{"compound": "OsRa₂H₆", "space_group": "Fm-3m", "method": "r2SCAN", "density of states effective mass for electrons [m_e]": 7.1, "conduction-band effective DOS at room temperature [cm^-3]": 4.8e+20, "ΔE to next CB [eV]": 0.68, "m_h [m_e]": 4.1, "hole DOS effective mass [m_e]": 8.0, "effective density of states in the valence band at room temperature [cm^-3]": 5.7e+20}
{"compound": "HoSbO4", "space_group": "P21/c", "method": "r2SCAN", "density of states effective mass for electrons [m_e]": 0.50, "conduction-band effective DOS at room temperature [cm^-3]": 8.8e+18, "ΔE to next CB [eV]": 1.62, "m_h [m_e]": 5.5, "hole DOS effective mass [m_e]": 7.1, "effective density of states in the valence band at room temperature [cm^-3]": 4.7e+20}
{"compound": "Cs2LiYF6", "space_group": "Fm-3m", "method": "r2SCAN", "density of states effective mass for electrons [m_e]": 0.48, "conduction-band effective DOS at room temperature [cm^-3]": 8.3e+18, "ΔE to next CB [eV]": 0.15, "m_h [m_e]": 7.4, "hole DOS effective mass [m_e]": 26, "effective density of states in the valence band at room temperature [cm^-3]": 3.3e+21}
{"compound": "La₃CmO₄Cl₄", "space_group": "Pmm2", "method": "r2SCAN", "density of states effective mass for electrons [m_e]": 0.92, "conduction-band effective DOS at room temperature [cm^-3]": 2.2e+19, "CB1–CB2 separation within the CBM spin channel [eV]": 0.25, "m_h [m_e]": 20, "hole DOS effective mass [m_e]": 19, "effective density of states in the valence band at room temperature [cm^-3]": 2.1e+21}
{"compound": "NpBe₂KBr₈", "space_group": "R-3", "method": "r²SCAN+rVV10", "density of states effective mass for electrons [m_e]": 20, "conduction-band effective DOS at room temperature [cm^-3]": 2.2e+21, "CB1–CB2 separation within the CBM spin channel [eV]": 0.10, "separation between the spin-up and spin-down conduction band minima [eV]": 0.81, "hole DOS effective mass [m_e]": 18, "effective density of states in the valence band at room temperature [cm^-3]": 2e+21}
{"compound": "Cs2(H3PO4)(SeO4)", "space_group": "P21/c", "method": "r2SCAN", "density of states effective mass for electrons [m_e]": 0.69, "conduction-band effective DOS at room temperature [cm^-3]": 1.4e+19, "ΔE to next CB [eV]": 0.51, "hole DOS effective mass [m_e]": 27, "effective density of states in the valence band at room temperature [cm^-3]": 3.6e+21, "splitting of the top two valence bands [eV]": 0.00}
{"compound": "Ac4TiO4Se4", "space_group": "C2/m", "method": "r2SCAN", "density of states effective mass for electrons [m_e]": 3.9, "conduction-band effective DOS at room temperature [cm^-3]": 1.9e+20, "ΔE to next CB [eV]": 1.17, "m_h [m_e]": 1.7, "hole DOS effective mass [m_e]": 3.8, "effective density of states in the valence band at room temperature [cm^-3]": 1.9e+20}
{"compound": "tetragonal YOF", "method": "r2SCAN", "density of states effective mass for electrons [m_e]": 0.57, "conduction-band effective DOS at room temperature [cm^-3]": 1.1e+19, "ΔE to next CB [eV]": 0.86, "m_h [m_e]": 1.9, "hole DOS effective mass [m_e]": 10, "effective density of states in the valence band at room temperature [cm^-3]": 7.9e+20}
{"compound": "Fr₃As₂Br₉", "space_group": "P-3m1", "method": "r²SCAN+rVV10", "density of states effective mass for electrons [m_e]": 0.44, "conduction-band effective DOS at room temperature [cm^-3]": 7.4e+18, "ΔE to next CB [eV]": 0.58, "m_h [m_e]": 1.2, "hole DOS effective mass [m_e]": 2.6, "effective density of states in the valence band at room temperature [cm^-3]": 1.1e+20}
{"compound": "TaSr₂N₃", "space_group": "C2/c", "method": "r2SCAN", "density of states effective mass for electrons [m_e]": 3.4, "conduction-band effective DOS at room temperature [cm^-3]": 1.6e+20, "ΔE to next CB [eV]": 0.00, "m_h [m_e]": 2.5, "hole DOS effective mass [m_e]": 3.8, "effective density of states in the valence band at room temperature [cm^-3]": 1.9e+20}
{"compound": "RbMnI2Br", "space_group": "I4cm", "method": "r²SCAN+U+rVV10", "density of states effective mass for electrons [m_e]": 1.5, "conduction-band effective DOS at room temperature [cm^-3]": 4.6e+19, "CB1–CB2 separation within the CBM spin channel [eV]": 0.45, "m_h [m_e]": 1.2, "hole DOS effective mass [m_e]": 7.2, "effective density of states in the valence band at room temperature [cm^-3]": 4.8e+20}
{"compound": "InYCs₂I₆", "space_group": "Fm-3m", "method": "r²SCAN+rVV10", "density of states effective mass for electrons [m_e]": 2.2, "conduction-band effective DOS at room temperature [cm^-3]": 8.1e+19, "ΔE to next CB [eV]": 0.00, "m_h [m_e]": 0.53, "hole DOS effective mass [m_e]": 1.2, "effective density of states in the valence band at room temperature [cm^-3]": 3.5e+19}
{"compound": "ErSeF", "space_group": "Pnma", "method": "r2SCAN", "density of states effective mass for electrons [m_e]": 1.0, "conduction-band effective DOS at room temperature [cm^-3]": 2.6e+19, "ΔE to next CB [eV]": 0.00, "m_h [m_e]": 0.56, "hole DOS effective mass [m_e]": 0.69, "effective density of states in the valence band at room temperature [cm^-3]": 1.4e+19}
{"compound": "TaFeRa₂O₆", "space_group": "Fm-3m", "method": "r²SCAN+U", "density of states effective mass for electrons [m_e]": 10, "conduction-band effective DOS at room temperature [cm^-3]": 8e+20, "CB1–CB2 separation within the CBM spin channel [eV]": 0.00, "m_h [m_e]": 1.3, "hole DOS effective mass [m_e]": 2.8, "effective density of states in the valence band at room temperature [cm^-3]": 1.2e+20}
{"compound": "MgBa₃Si₂", "space_group": "Ibam", "method": "r2SCAN", "density of states effective mass for electrons [m_e]": 0.37, "conduction-band effective DOS at room temperature [cm^-3]": 5.5e+18, "ΔE to next CB [eV]": 0.51, "m_h [m_e]": 0.82, "hole DOS effective mass [m_e]": 1.1, "effective density of states in the valence band at room temperature [cm^-3]": 2.9e+19}
{"compound": "Sn₂PuLiSe₄", "space_group": "P2/m", "method": "r²SCAN+rVV10", "density of states effective mass for electrons [m_e]": 5.0, "conduction-band effective DOS at room temperature [cm^-3]": 2.8e+20, "CB1–CB2 separation within the CBM spin channel [eV]": 0.00, "m_h [m_e]": 0.46, "hole DOS effective mass [m_e]": 0.58, "effective density of states in the valence band at room temperature [cm^-3]": 1.1e+19}
{"compound": "K2PaI2Br4", "space_group": "C2/m", "method": "r²SCAN+rVV10", "density of states effective mass for electrons [m_e]": 5.4, "conduction-band effective DOS at room temperature [cm^-3]": 3.1e+20, "CB1–CB2 separation within the CBM spin channel [eV]": 0.00, "separation between the spin-up and spin-down conduction band minima [eV]": 0.51, "hole DOS effective mass [m_e]": 22, "effective density of states in the valence band at room temperature [cm^-3]": 2.6e+21}
{"compound": "CrFeCa₂O₅", "space_group": "Pnma", "method": "r²SCAN+U", "density of states effective mass for electrons [m_e]": 12, "conduction-band effective DOS at room temperature [cm^-3]": 9.8e+20, "CB1–CB2 separation within the CBM spin channel [eV]": 0.00, "m_h [m_e]": 3.4, "hole DOS effective mass [m_e]": 5.0, "effective density of states in the valence band at room temperature [cm^-3]": 2.8e+20}
{"compound": "Tm₂SrS₄", "space_group": "Pnma", "method": "r2SCAN", "density of states effective mass for electrons [m_e]": 0.57, "conduction-band effective DOS at room temperature [cm^-3]": 1.1e+19, "ΔE to next CB [eV]": 0.31, "m_h [m_e]": 0.94, "hole DOS effective mass [m_e]": 1.4, "effective density of states in the valence band at room temperature [cm^-3]": 4.1e+19}
{"compound": "Pb3(PO4)2", "space_group": "C2/c", "method": "r2SCAN", "density of states effective mass for electrons [m_e]": 0.76, "conduction-band effective DOS at room temperature [cm^-3]": 1.6e+19, "ΔE to next CB [eV]": 0.40, "m_h [m_e]": 1.7, "hole DOS effective mass [m_e]": 2.5, "effective density of states in the valence band at room temperature [cm^-3]": 1e+20}
{"compound": "NiZn₂AsO₆", "space_group": "C2/c", "method": "r²SCAN+U", "density of states effective mass for electrons [m_e]": 5.4, "conduction-band effective DOS at room temperature [cm^-3]": 3.1e+20, "CB1–CB2 separation within the CBM spin channel [eV]": 0.00, "m_h [m_e]": 8.3, "hole DOS effective mass [m_e]": 9.5, "effective density of states in the valence band at room temperature [cm^-3]": 7.4e+20}
{"compound": "Fe₂Ti₃VP₆O₂₄", "space_group": "P1", "method": "r²SCAN+U", "density of states effective mass for electrons [m_e]": 12, "conduction-band effective DOS at room temperature [cm^-3]": 1.1e+21, "CB1–CB2 separation within the CBM spin channel [eV]": 0.01, "separation between the spin-up and spin-down conduction band minima [eV]": 0.15, "hole DOS effective mass [m_e]": 13, "effective density of states in the valence band at room temperature [cm^-3]": 1.2e+21}
{"compound": "Ag₂NaSbS₄", "space_group": "I-42m", "method": "r²SCAN+rVV10", "density of states effective mass for electrons [m_e]": 0.24, "conduction-band effective DOS at room temperature [cm^-3]": 3e+18, "ΔE to next CB [eV]": 1.88, "m_h [m_e]": 0.98, "hole DOS effective mass [m_e]": 1.6, "effective density of states in the valence band at room temperature [cm^-3]": 5e+19}
{"compound": "Li4Fe3GaO8", "space_group": "R-3m", "method": "r²SCAN+U", "density of states effective mass for electrons [m_e]": 7.6, "conduction-band effective DOS at room temperature [cm^-3]": 5.2e+20, "CB1–CB2 separation within the CBM spin channel [eV]": 0.00, "m_h [m_e]": 3.4, "hole DOS effective mass [m_e]": 7.2, "effective density of states in the valence band at room temperature [cm^-3]": 4.9e+20}